DFT results

Task: estimate the HSE06 result for triclinic Mg4 N4 Ti1 in P1̄, #2.
Answer: computed least direct gap 2.93 eV, density 3.14 g/cm³ and energy above competing phases 32 meV/atom

Task: estimate the HSE06 result for orthorhombic Al1 O6 Ta2 in Cmmm, #65.
Answer: computed band gap 1.05 eV

Q: What does r2SCAN+rVV10 give for orthorhombic Co1 Cu1 Ni1 S4 in Imma, #74?
A: The shear modulus is 52 GPa and the Young's modulus is 137 GPa.

Task: estimate the r2SCAN+DMFT at 600 K with a fixed double counting, paramagnetic result for Rh2FeSn in I4/mmm (double counting: fixed, kelvin: 600).
Answer: paramagnet's gap by DMFT 0.0 eV, paramagnet's largest lasting local moment along one axis by DMFT 2.74 μB and largest instantaneous local moment along one axis by DMFT 2.91 μB

Q: What does r2SCAN give for Ru5PtGa6 in Immm?
A: The formation energy is -0.42 eV/atom.

Q: What does the study of a defect (r2SCAN, against HSE06's band edges, with one trapped carrier's self-interaction removed) give for interstitial Na in La2W2O9 in P-1?
A: The defect's formation energy in mid-gap, under the growth that favours it is -0.09 eV and the interstitial's formation energy in mid-gap, from its element is -1.77 eV.

Q: What does r2SCAN give for rhombohedral Co8 Fe1 Hf3 in R3m, #160?
A: The density is 11.19 g/cm³, the energy above competing phases is 47 meV/atom, the cohesive energy is 5.35 eV/atom and the states at Fermi level is 0.65 per eV per atom.

Q: What does r2SCAN give for hexagonal B1 Pt3 Zn1 in P6̄2m, #189?
A: The formation energy is -0.34 eV/atom.

Q: What does r2SCAN give for the (112) orthorhombic Au5 Li6 Na1 surface in Immm, #71?
A: The work function is 2.78 eV.

Q: What does r2SCAN+rVV10 give for monoclinic Ir1 O6 Sr3 in P2₁/c, #14?
A: The density is 6.30 g/cm³, the energy above competing phases is 19 meV/atom and the cohesive energy is 5.40 eV/atom.

Q: What does r2SCAN+rVV10 give for α-GaGeTe?
A: The computed least direct gap is 0.53 eV.

Task: estimate the the study of a defect (r2SCAN, against HSE06's band edges) result for Mn on the Ge site (Mn_Ge) in cubic Ge1 In4 S4 in Pa3̄, #205.
Answer: defect's formation energy in mid-gap, under the growth that favours it 3.25 eV